First-principles data

| Formula | Space group | Case | Functional | Remark | Volume [Å³/atom] |
|---|---|---|---|---|---|
| cristobalite-like GeSe2 | I-42d, no. 122 | - | PET-OMat-S (machine-learned potential) | - | 30 |
| CdHgZn2Se4 | P3m1, no. 156 | 1/1 superlattice | Stillinger-Weber (force field) | - | 25 |
| Ti5Nb | Cm, no. 8 | - | GGA-PBE | - | 18 |
| TiNbRu2 | P4/mmm, no. 123 | - | GGA-PBEsol | - | 15 |
| SiGeO4 | Pmma | 2 + 2 superlattice | GGA-PBEsol | - | 19 |
| CuNiMnIn | P4/nmm, no. 129 | 1/1 superlattice | PET-OMat-S (machine-learned potential) | - | 14 |
| Zn4SeSTe2 | P3m1, no. 156 | 2/2 superlattice | PET-OMat-S (machine-learned potential) | - | 26 |
| ScInGaN3 | Cm, no. 8 | - | PET-OMat-S (machine-learned potential) | - | 14 |
| zincblende SiGe | - | 1/1 superlattice | GGA-PBEsol | - | 21 |
| PbGeC2 | P63mc, no. 186 | - | PET-OMat-S (machine-learned potential) | - | 15 |
| As2FeGaO6 | R3m, no. 160 | - | GGA-PBE | not the ground state | 13 |
| Ge2SnSiO8 | P1, no. 1 | 1/1 superlattice | GGA-PBE | - | 16 |